Compound, Space group, Case, Functional, Remark, Ionization potential (IP) [eV]
chalcopyrite magnesium germanium arsenide(101) slab, -, "terminated by a half-occupied layer of As over Mg, from the bulk band edges", r2SCAN, -, 4.63
Sr2GaSbO6, Fm-3m, "(100) surface, ending in Sr2O2 over GaSbO4, from the bulk band edges", r2SCAN, -, 4.32
La₂SnO₂S₃(001) slab, Pnma, "terminated by a half-occupied layer of La₄S₆ over Sn, from the bulk band edges", HSE06, -, 5.39
iron trialuminide(101) slab, P4₂/mnm, "terminated by a half-occupied layer of Al over Fe, from the bulk band edges", HSE06, -, 4.74
Li2BeSiO4, Pc, "(010) surface, ending in O over LiBe, O and O, from the bulk band edges", r2SCAN, -, 7.06
K2NiF4-type Ba₂ZrO₄(101) slab, -, "terminated by a half-occupied layer of O over Ba, from the bulk band edges", HSE06, -, 4.99
NdFe3(BO3)4, R32, "(10-11) surface, ending in O over O and B, from the bulk band edges", r2SCAN+U, 4f levels left out, 6.93
Cs3AlP2, P21/c, "(001) surface, ending in Cs over Cs, P, Cs, P, Cs, Cs and Al, from the bulk band edges", r2SCAN+rVV10, -, 1.96
PbSnTe2, P4/mmm, "(110) surface, ending in PbSnTe2 over PbSnTe2, from the bulk band edges", HSE06, -, 4.11
Cu₂BeSnSe₄(110) slab, I4̄, "terminated by a half-occupied layer of Se over CuBe, from the bulk band edges", r2SCAN, -, 5.59
BaYCuSe₃(010) slab, Cmcm, "terminated by Ba over 2 Se, from the bulk band edges", r2SCAN+rVV10, -, 2.50
BaSr₃O₄(201) slab, Cmmm, "terminated by BaSr₃O₄ over BaSr₃O₄, from the bulk band edges", r2SCAN, -, 3.65